Q: What does r²SCAN give for Co migration by the vacancy mechanism in NbAl3 [I4/mmm] (on Al's site, paired with a vacancy of Al) (remark: this method missed its lab check)?
A: The activation energy of diffusion at a fixed vacancy concentration is 1.40 eV.

Task: estimate the r²SCAN result for Zn migration by the vacancy mechanism in OsAl [Pm-3m] (on Os's site, paired with a vacancy of Os) (remark: this method missed its lab check; an upper bound).
Answer: activation energy of diffusion at a fixed vacancy concentration 2.80 eV

Q: What does optB86b-vdW on r2SCAN geometries give for W diffusion by exchange with a vacancy in hexagonal AlCV$_{2}$ [P6$_{3}$/mmc, hexagonal] (on Al's site, paired with a vacancy of Al) (remark: the same calculation in r2SCAN missed its lab check)?
A: The activation energy of diffusion at a fixed vacancy concentration is 1.35 eV.

Task: estimate the optB86b-vdW on r2SCAN geometries result for K diffusion by exchange with a vacancy in cubic NTi [Fm-3m, cubic] (on Ti's site, paired with a vacancy of Ti) (remark: the same calculation in r2SCAN missed its lab check).
Answer: activation energy of diffusion at a fixed vacancy concentration 3.60 eV

Task: estimate the PBEsol on r2SCAN geometries result for Ta diffusion by exchange with a vacancy in hexagonal NbSi$_{2}$ [P6$_{2}$22, hexagonal] (on Nb's site, paired with a vacancy of Nb) (remark: the same calculation in r2SCAN missed its lab check; an upper bound).
Answer: activation energy of diffusion at a fixed vacancy concentration 5.01 eV

Task: estimate the optB86b-vdW on r2SCAN geometries result for Pd migration by the vacancy mechanism in RuSi [Pm-3m] (on Si's site, paired with a vacancy of Si) (remark: the same calculation in r2SCAN missed its lab check; may not be converged with the cell's size).
Answer: activation energy of diffusion at a fixed vacancy concentration 2.98 eV

Task: estimate the r²SCAN result for Co migration by the vacancy mechanism in HfC [Fm-3m] (on C's site, paired with a vacancy of C) (remark: this method missed its lab check; a lower path may be missing).
Answer: activation energy of diffusion at a fixed vacancy concentration 2.56 eV

Q: What does RPBE on r2SCAN geometries give for Y diffusion by exchange with a vacancy in trigonal NNb$_{2}$ [P-31m, trigonal] (on Nb's site, paired with a vacancy of Nb) (remark: the same calculation in r2SCAN missed its lab check)?
A: The activation energy of diffusion at a fixed vacancy concentration is 3.11 eV.

Task: estimate the optB86b-vdW on r2SCAN geometries result for Sn migration by the vacancy mechanism in TaC [Fm-3m] (on C's site, paired with a vacancy of C) (remark: the same calculation in r2SCAN missed its lab check).
Answer: activation energy of diffusion at a fixed vacancy concentration 3.06 eV

Task: estimate the PBEsol on r2SCAN geometries result for Ta diffusion by exchange with a vacancy in orthorhombic Ni$_{2}$Si [Pnma, orthorhombic] (on Ni's site, paired with a vacancy of Ni, axes b < a < c) (remark: the same calculation in r2SCAN missed its lab check).
Answer: activation energy of diffusion at a fixed vacancy concentration 1.47 eV

Q: What does r²SCAN give for Mg diffusion by exchange with a vacancy in cubic AlSc [Pm-3m, cubic] (on Sc's site, paired with a vacancy of Sc) (remark: this method missed its lab check; the whole cell distorts, so it may depend on the cell's size; an upper bound)?
A: The activation energy of diffusion at a fixed vacancy concentration is 1.59 eV.

Q: What does optB86b-vdW on r2SCAN geometries give for La diffusion by exchange with a vacancy in cubic AlRh [Pm-3m, cubic] (on Al's site, paired with a vacancy of Al) (remark: the same calculation in r2SCAN missed its lab check; an upper bound)?
A: The activation energy of diffusion at a fixed vacancy concentration is 1.52 eV.

Task: estimate the PBEsol on r2SCAN geometries result for Ge diffusion by exchange with a vacancy in tetragonal Si$_{2}$W [I4/mmm, tetragonal] (on Si's site, paired with a vacancy of Si) (remark: the same calculation in r2SCAN missed its lab check; may not be converged with the cell's size).
Answer: activation energy of diffusion at a fixed vacancy concentration 0.62 eV

Task: estimate the optB86b-vdW on r2SCAN geometries result for Hf diffusion by exchange with a vacancy in cubic AlRu [Pm-3m, cubic] (on Al's site, paired with a vacancy of Al) (remark: the same calculation in r2SCAN missed its lab check; a structure wasn't relaxed in its final electronic state; the vacancy wasn't relaxed in its final electronic state).
Answer: activation energy of diffusion at a fixed vacancy concentration 3.24 eV

Task: estimate the RPBE on r2SCAN geometries result for Nb diffusion by exchange with a vacancy in cubic HfN [Fm-3m, cubic] (on Hf's site, paired with a vacancy of Hf) (remark: the same calculation in r2SCAN missed its lab check).
Answer: activation energy of diffusion at a fixed vacancy concentration 4.26 eV

Q: What does PBEsol on r2SCAN geometries give for Mo diffusion by exchange with a vacancy in cubic Ni$_{3}$Si [Pm-3m, cubic] (on Ni's site, paired with a vacancy of Ni) (remark: the same calculation in r2SCAN missed its lab check; an upper bound)?
A: The activation energy of diffusion at a fixed vacancy concentration is 0.80 eV.